With r2SCAN, we obtain for Sr7YO8 in Fm-3m (spin-orbit: if heavy) a line resistivity at 8 nm linewidth and 300 K (square cross-section, r2SCAN with any spin-orbit coupling correction) of 72.3 μΩ·cm.
Calculations on YC₇ in C2/m (spin-orbit: if heavy) with r2SCAN yield a line resistivity at 8 nm linewidth and 300 K (square cross-section, r2SCAN with any spin-orbit coupling correction) of 23.9 μΩ·cm.
With r2SCAN, we obtain for hexagonal niobium diboride (spin-orbit: if heavy) a line resistivity at 8 nm linewidth and 300 K (square cross-section, r2SCAN with any spin-orbit coupling correction) of 17.4 μΩ·cm.
With r2SCAN, we obtain for Ni₂GaAs in Pmn2₁ (spin-orbit: if heavy) a line resistivity at 8 nm linewidth and 300 K (square cross-section, r2SCAN with any spin-orbit coupling correction) of 24.3 μΩ·cm.
With r2SCAN, we obtain for VMo7 in P4/mmm a line resistivity at 8 nm linewidth and 300 K (square cross-section, r2SCAN with any spin-orbit coupling correction) of 15.8 μΩ·cm, a Drude relaxation time at 300 K (r2SCAN, with any spin-orbit correction) of 14.4 fs, a phonon contribution to the resistivity at 77 K from Ziman's formula with the r2SCAN functional and any spin-orbit coupling (SOC) correction of 0.62 μΩ·cm, a r2SCAN plasma energy including any spin-orbit correction of 7.27 eV, a temperature coefficient of the phonon-limited resistivity at 300 K (r2SCAN, with any spin-orbit correction) of 0.389 % per K and a r2SCAN electrical resistivity anisotropy ratio (max/min, including any SOC correction) of 1.05.
Calculations on Sc₇Zn₂B₁₀ in Cmmm (spin-orbit: if heavy) with r2SCAN yield a line resistivity at 8 nm linewidth and 300 K (square cross-section, r2SCAN with any spin-orbit coupling correction) of 23.9 μΩ·cm.
With r2SCAN, we obtain for zirconium disilicide in Cmcm (spin-orbit: if heavy) a line resistivity at 8 nm linewidth and 300 K (square cross-section, r2SCAN with any spin-orbit coupling correction) of 32.0 μΩ·cm.
With r2SCAN, we obtain for Mo₅N₄ in R3̄m (spin-orbit: if heavy) a line resistivity at 8 nm linewidth and 300 K (square cross-section, r2SCAN with any spin-orbit coupling correction) of 43.0 μΩ·cm.
With r2SCAN, we obtain for CoNi2Ga2Ge in Ama2 a line resistivity at 8 nm linewidth and 300 K (square cross-section, r2SCAN with any spin-orbit coupling correction) of 8.7 μΩ·cm, a Drude relaxation time at 300 K (r2SCAN, with any spin-orbit correction) of 22.0 fs, a phonon contribution to the resistivity at 77 K from Ziman's formula with the r2SCAN functional and any spin-orbit coupling (SOC) correction of 1.83 μΩ·cm, a r2SCAN plasma energy including any spin-orbit correction of 4.13 eV, a temperature coefficient of the phonon-limited resistivity at 300 K (r2SCAN, with any spin-orbit correction) of 0.369 % per K and a ρ_max/ρ_min over crystal directions of 10.90.
Calculations on diniobium nitride in Pbcn (spin-orbit: if heavy) with r2SCAN yield a line resistivity at 8 nm linewidth and 300 K (square cross-section, r2SCAN with any spin-orbit coupling correction) of 32.8 μΩ·cm.
With r2SCAN, we obtain for RhPdBeAl₅ in P6̄m2 (spin-orbit: if heavy) a line resistivity at 8 nm linewidth and 300 K (square cross-section, r2SCAN with any spin-orbit coupling correction) of 41.5 μΩ·cm.
Calculations on TiV₂B₂N in Pmmn (spin-orbit: if heavy) with r2SCAN yield a line resistivity at 8 nm linewidth and 300 K (square cross-section, r2SCAN with any spin-orbit coupling correction) of 38.9 μΩ·cm.